Simulation summary

At the PBEsol on r2SCAN+rVV10 geometries level, the 180° domain wall on (21-30) in wurtzite Ga0.500Sc0.500N (an IDB* with a kink every 2½ cells, whose step moves those kinks, one random arrangement of 216 sites) (remark: not checked against measurements) shows an E$_{DW}$ of 177 mJ/m².

According to a collision-limit estimate on r2SCAN-D4//PBE0-D3(BJ), the gas-phase reaction Mo(OMe)6 → Mo(OMe)5 + OMe (remark: not checked against measurements) has a log10 k$_{∞}$ (s⁻¹), upper bound, 200 °C of -7.2, a log10 k$_{∞}$ (s⁻¹), upper bound, 300 °C of -2.4 and a log10 k$_{∞}$ (s⁻¹), upper bound, 400 °C of 0.9.

According to PBEsol, the band of the antisymmetric C-H stretch of CH3 bonded to C (2 modes per cell) at the reacting site after the step O-H* + Si(nPr)Cl3 → O-Si(nPr)Cl2* + HCl on a-SiO$_{2}$ surface at a coverage of 4.1 OH/nm² (computational cell 1.5 nm² in area) (remark: such values missed their lab check in r2SCAN+rVV10; one small patch, and a learned potential made the glass; the product may have lower forms) has an intensity-weighted average harmonic wavenumber of 3028 cm-1.

According to binary-encounter-Bethe (BEB) theory on Hartree-Fock orbitals with an ωB97M-V threshold, gaseous ICl3 (name: iodine trichloride) (remark: not checked against measurements) has a total electron-impact ionization cross section at 12 eV of 0.306 Å², a total electron-impact ionization cross section at 15 eV of 1.91 Å², a total electron-impact ionization cross section at 20 eV of 5.31 Å², a total electron-impact ionization cross section at 30 eV of 9.75 Å², a total electron-impact ionization cross section at 50 eV of 13.2 Å² and a total electron-impact ionization cross section at 70 eV of 13.7 Å².

At the r2SCAN+rVV10 level, a neutral Sn atom on Si's site in hydrogen-covered (110) surface of silicon (simulation box cross-sectional area: 1.25 nm2) (remark: this method missed its lab check) shows a segregation energy from the sixth atomic layer to the top atomic layer (negative if favourable) of 0.05 eV, a segregation energy from the sixth atomic layer to the second atomic layer (negative if favourable) of -0.10 eV, a segregation energy from the sixth atomic layer to the third atomic layer (negative if favourable) of -0.03 eV and a segregation energy from the sixth atomic layer to the fourth atomic layer (negative if favourable) of -0.01 eV.

According to rev-vdW-DF2, Al(CH$_{2}$CHCH$_{2}$)Cl* → AlCl* + CH$_{2}$CHCH$_{2}$* on Al/Ir-terminated IrAl(110) (remark: this method missed its lab check) has a transition-state energy relative to the adsorbed reactant of 0.32 eV.

According to LDA on r2SCAN+rVV10 geometries, the (10$\bar{1}$0) 180° domain wall in wurtzite BeO (IDB* running along the zigzag direction) (remark: not checked against measurements) has an E$_{DW}$ of 250 mJ/m² and an areal energy barrier for rigid domain-wall motion by one step of 530.0 mJ/m².

At the ωB97X-D3(BJ) level, gaseous AsClBr2⁻ (doublet, anion of: dibromochloroarsine) shows a zero-point energy E$_{ZP}$ of 0.059 eV.

According to transition-state theory on r2SCAN+rVV10, one Kr atom in amorphous organosilicate dielectric (SiCOH) with a CH$_{2}$ bridge fraction of 0.25 (model composition Si$_{32}$C$_{16}$O$_{48}$H$_{32}$) (at the bottleneck of one simulation cell, in a ring of 11 Si, 3 C and 8 O atoms, centered 0.95 Å from the nearest atom of the unperturbed glass, shortest contact Kr–H 2.43 Å) (remark: not checked against measurements; the glass is a bond-switching model; uncertain by an order of magnitude or more; a real film may be far more permeable) has a base-10 logarithm of the gas permeability of that cell in mol/(m·s·Pa) at 200 °C in the dilute limit of -31.6 and a base-10 logarithm of the gas permeability of that cell in mol/(m·s·Pa) at 400 °C in the dilute limit of -26.5.

According to HSE06, interstitial H next to interstitial O in InGaZnO4 (P2/m) (with its cations ordered, net spin 0 μB at charge +1 and 1 μB at charge 0, in a metastable form at charge +1) (remark: one charge is never the lowest (negative U)) has a configuration-coordinate difference ΔQ between the q = +1 and q = 0 equilibrium geometries of 9.80 amu^½ Å and a maximum atomic displacement between charge states +1 and 0 of 1.34 Å.

At the HSE06 ΔSCF level, a Si atom (bonded to 1 H at 1.49 Å, 1 O at 1.64 Å and 2 Si at 2.33 Å; 1.2 Å into the Si from the interface) in a stack of Si(001)–SiO$_{2}$ interface (remark: atoms' shifts narrowly missed their lab check; one small model of the interface; the frozen core made Si's shifts 12% too large in test molecules) shows a Si 2p chemical shift from the average binding energy in the bulk-like region of the elemental Si of 0.97 eV.

According to HSE06 on r2SCAN geometries, the (0001) intrinsic stacking fault with ...ABABCBCB... stacking in AlN (No. 186) (electron concentration 2×10²⁰ cm⁻³) (remark: not checked against measurements) has a fault energy per unit area of 99.1 mJ/m².

According to r2SCAN+rVV10, tetragonal (P42/nmc) HfO2 with Ca on 6.25% of the cation sites and compensating vacancies on 3.12% of the O sites (clamped to the polar phase's (111) plane at +2% biaxial strain, in its own lowest orientation, one quasi-random Hf30Ca2O62 cell) (remark: the tetragonal cell is distorted, and is tetragonal only on average) has a mean q$_{B}$(Ca) of 1.60 e, a mean q$_{B}$(Hf) of 2.73 e and a mean q$_{B}$(O) of -1.37 e.

According to optB88-vdW//rev-vdW-DF2, the reaction Ir(CH2CHCH2)2* → Ir(CH2CHCH2)(CH2CHCH)* + H* on Si-terminated IrSi(011) (axes b < a < c) (remark: the same calculation in rev-vdW-DF2 missed its lab check) has a transition-state energy relative to the adsorbed reactant of 0.98 eV.

According to rev-vdW-DF2 with spin-orbit coupling, a bilayer of α-In2Se3-type In2S3 (fourfold side up) on α-In2Se3-type In2S3 (fourfold side down) in AbBcA BcAaB stacking (stacking order: bottom → top, anions: uppercase) (remark: not checked against measurements) has a VBM energy at 0.41 of the way from Γ to K, with the vacuum level above the slab set to zero of -5.614 eV, a contribution of layer 1 from the bottom to the valence band maximum of 50 %, a contribution of layer 2 from the bottom to the valence band maximum of 50 %, an E$_{CBM}$(Γ) − E$_{vac}$ (top side) of -4.752 eV, a proportion of the conduction-band-edge state localised in layer 1 from the bottom of 50 % and a proportion of the conduction-band-edge state localised in layer 2 from the bottom of 50 %.

At the binary-encounter-Bethe (BEB) theory on Hartree-Fock orbitals with an ωB97M-V threshold level, gaseous CHF2OCH3 (name: difluoromethyl methyl ether) shows a σ$_{max}$ (total electron-impact ionization) of 7.64 Å².